Computed values

compound	system	functional	remark	core-level Zr 3d5/2 binding-energy shift (relative to the substrate's own line) [eV]
bare, unpassivated (-111) surface of the monoclinic polymorph of ZrO2	surface Zr atom (bonded to 6 O, and to N of the adsorbate; 0.9 Å below the adsorbate-free surface's top heavy atom) beside intact adsorbed trisilylamine, coverage 0.75 per nm²	PBEsol ΔSCF on r2SCAN+rVV10 geometries	its lab check passed, but had no case like this; at best metastable, as a reacted form is lower; less sure for a transition metal in a compound	-0.09